First-principles data

monoclinic Ga2CaS2Te2 [C2]
functional: r²SCAN
formation energy per atom: -1.0 eV/atom

La2RhNi2 [Immm]
functional: r²SCAN
density of states within about 0.2 eV of the Fermi energy: 0.805 states/eV per atom
ħω_p (directional average): 3.342 eV
bulk resistivity × MFP, directional mean: 15.23 10⁻¹⁶ Ω m²

orthorhombic HgMg3S3Te [Pmm2]
functional: optB86b-vdW
remark: doubtful: it includes the strain energy of another functional's geometry
formation energy per atom: -1.1 eV/atom

orthorhombic Ni2InCa2 [Immm]
functional: LDA
formation energy per atom: -0.3 eV/atom

ReVB2 [Amm2]
functional: HSE06
lowest Γ-point phonon frequency excluding acoustic modes (imaginary reported as negative): 238.7 cm^-1

cubic AlSr2AsO6 [Fm-3m]
functional: TASK
calculated band gap: 3.1 eV

Ca3NbO4 [P2/c], on the lattice of Ca3VO4
functional: GGA-PBEsol
lowest Γ-point phonon frequency excluding acoustic modes (imaginary reported as negative): -107.0 cm^-1

tetragonal SnPb7Te8 [P4/mmm]
functional: r²SCAN
electron effective mass m*: 0.14 m0

monoclinic ordered Si0.5Sn0.25Ge0.25 [Cc], +2% uniaxial deformation along [001], cell otherwise fixed
functional: SevenNet-0 (machine-learned potential)
remark: without LO-TO splitting
maximum zone-center phonon frequency (no LO-TO splitting): 417 cm^-1

VFeF6 [R-3], +2% biaxial strain in the (0001) plane
functional: HSE06
remark: doubtful: the cell's symmetry or starting geometry may have kept it from a lower structure
strain energy E_s: 6.679 meV per atom
average of the two in-plane principal stresses (tension taken as positive): -1.661 GPa

A-La2O3, (10-10)-plane biaxial strain: +0.8%
functional: HSE06
calculated direct gap E_g,dir: 5.369 eV
experiment: La2O3 (C-form, Ia-3): optical gap = 5.6 eV (film, onset of strong absorption, UV absorption edge)

monoclinic Sn2Pb3MgTe6 [C2/m]
functional: r²SCAN
hole conductivity effective mass (directional harmonic mean): 0.127 m0

Ga2S2Se [I41md]
functional: revTPSS
calculated band gap: 2.6 eV

orthorhombic GaInW2O8 [Imm2]
functional: rVV10
remark: doubtful: it includes the strain energy of another functional's geometry
formation energy per atom: -2.0 eV/atom

monoclinic Ga3In3SSe5 [Cm], (001)-plane biaxial strain: +1%
functional: r2SCAN+D3(BJ)
remark: without LO-TO splitting
maximum zone-center phonon frequency (no LO-TO splitting): 319 cm^-1

cubic AlV3 [Pm-3n]
functional: PET-OMat-S (machine-learned potential)
remark: without LO-TO splitting
maximum zone-center phonon frequency (no LO-TO splitting): 343 cm^-1